Within MACE-MPA-0 (machine-learned potential), Al3InSb2Bi2 (Fmm2) (remark: doubtful: it includes the strain energy of another functional's geometry) is found to have a mixing energy relative to In2SbBi and Al2SbBi in the P4mm structure of 37.36 meV/atom.